Computed values

[rev-vdW-DF2] bare WC(0001), ending in W, ordered monolayer of the phosphonic acid C10H6F17O3P (R-PO(OH)2 → RPO3H* + ½ H2, R = 1H,1H,2H,2H-perfluorodecyl) (remark: this kind of calculation missed its lab check): packing density with the lowest energy per molecule (out of 2.28, 2.73 and 3.42) = 3.42 molecules/nm²
[rev-vdW-DF2] bare Co(0001), ordered monolayer of the alkyne C20H38 (R-C≡CH → RCC* + ½ H2, R = octadecyl) (remark: this kind of calculation missed its lab check): packing density with the lowest energy per molecule (out of 3.81, 4.76 and 5.44) = 3.81 molecules/nm²
[BEEF-vdW on rev-vdW-DF2 geometries] bare AlN(10-10), ordered monolayer of the sulfonic acid C4H10O3S (R-SO3H → RSO3* + H*, R = butyl, H* on a surface anion) (remark: this kind of calculation missed its lab check): packing density with the lowest energy per molecule (out of 2.59, 3.24 and 4.32) = 3.24 molecules/nm²
[optB88-vdW on rev-vdW-DF2 geometries] clean aluminum (111) surface, ordered monolayer of the thiol C6H6S (R-SH → RS* + ½ H2, R = phenyl) (remark: this kind of calculation missed its lab check): packing density with the lowest energy per molecule (out of 3.63, 4.15 and 4.84) = 3.63 molecules/nm²
[rev-vdW-DF2] clean nickel (111) surface, ordered monolayer of the carboxylic acid C9H18O2 (R-COOH → RCOO* + ½ H2, R = octyl) (remark: this kind of calculation missed its lab check): packing density with the lowest energy per molecule (out of 3.85, 4.81 and 5.5) = 4.81 molecules/nm²
[r2SCAN+rVV10 on rev-vdW-DF2 geometries] bare wurtzite ZnO(10-10), ordered monolayer of the sulfonic acid C18H38O3S (R-SO3H → RSO3* + H*, R = octadecyl, H* on a surface anion) (remark: this kind of calculation missed its lab check): packing density with the lowest energy per molecule (out of 2.39, 2.98 and 3.98) = 2.39 molecules/nm²
[rev-vdW-DF2] unmodified RuAl (110) surface, ordered monolayer of the thiol C7H8S (R-SH → RS* + ½ H2, R = benzyl) (remark: this kind of calculation missed its lab check; r2SCAN+rVV10's magnetism here may be an artefact; at one density or more, a ring has leant over, and binds through its carbons): packing density with the lowest energy per molecule (out of 3.19 and 3.99) = 3.19 molecules/nm²
[BEEF-vdW on rev-vdW-DF2 geometries] bare tetragonal SrTiO3(001), SrO-ended, ordered monolayer of C6H6O (R-OH → RO* + H*, R = phenyl, H* on a surface anion) (remark: this kind of calculation missed its lab check): packing density with the lowest energy per molecule (out of 2.2, 3.3 and 4.95) = 2.20 molecules/nm²
[r2SCAN+rVV10 on rev-vdW-DF2 geometries] pristine (110) surface of rutile TiO₂, ordered monolayer of the sulfonic acid C6H6O3S (R-SO3H → RSO3* + H*, R = phenyl, H* on a surface anion) (remark: this kind of calculation missed its lab check; sensitive to the slab's thickness; at one density or more, not every molecule is bonded to the surface; at one density or more, protons moved, so the layer isn't quite the equation's product): packing density with the lowest energy per molecule (out of 2.61, 3.49 and 5.23) = 2.61 molecules/nm²
[optB88-vdW on rev-vdW-DF2 geometries] clean gold (111) surface, ordered monolayer of the alcohol C12H26O (R-OH → RO* + ½ H2, R = dodecyl) (remark: this kind of calculation missed its lab check; without the herringbone reconstruction): packing density with the lowest energy per molecule (out of 3.92, 4.58 and 5.49) = 4.58 molecules/nm²
[rev-vdW-DF2] bare Cu(100), ordered monolayer of the alkyne C12H5F17 (R-C≡CH → RCC* + ½ H2, R = 1H,1H,2H,2H-perfluorodecyl) (remark: this kind of calculation missed its lab check): packing density with the lowest energy per molecule (out of 2.25, 2.63 and 3.16) = 2.63 molecules/nm²
[optB88-vdW on rev-vdW-DF2 geometries] clean palladium (111) surface, ordered monolayer of the thiol C6H6S (R-SH → RS* + ½ H2, R = phenyl) (remark: this kind of calculation missed its lab check; r2SCAN+rVV10's magnetism here may be an artefact): packing density with the lowest energy per molecule (out of 3.81, 4.36 and 5.09) = 3.81 molecules/nm²
[optB88-vdW on rev-vdW-DF2 geometries] unmodified GaN (10-10) surface, ordered monolayer of the sulfonic acid C10H5F17O3S (R-SO3H → RSO3* + H*, R = 1H,1H,2H,2H-perfluorodecyl, H* on a surface anion) (remark: this kind of calculation missed its lab check): packing density with the lowest energy per molecule (out of 2.03, 2.43 and 3.04) = 3.04 molecules/nm²
[optB88-vdW on rev-vdW-DF2 geometries] clean tungsten (110) surface, ordered monolayer of the carboxylic acid C7H5F9O2 (R-COOH → RCOO* + ½ H2, R = 1H,1H,2H,2H-perfluorohexyl) (remark: this kind of calculation missed its lab check; at one density or more, a carboxylate has bent over, and binds through its carbon too): packing density with the lowest energy per molecule (out of 2.36, 2.83 and 3.54) = 2.36 molecules/nm²
[BEEF-vdW on rev-vdW-DF2 geometries] clean silver (111) surface, ordered monolayer of the sulfonic acid C10H5F17O3S (R-SO3H → RSO3* + ½ H2, R = 1H,1H,2H,2H-perfluorodecyl) (remark: this kind of calculation missed its lab check): packing density with the lowest energy per molecule (out of 2.32, 2.78 and 3.47) = 3.47 molecules/nm²
[rev-vdW-DF2] unmodified NiAl (110) surface, ordered monolayer of the thiol C6HF5S (R-SH → RS* + ½ H2, R = pentafluorophenyl) (remark: this kind of calculation missed its lab check): packing density with the lowest energy per molecule (out of 2.89, 3.46 and 4.33) = 2.89 molecules/nm²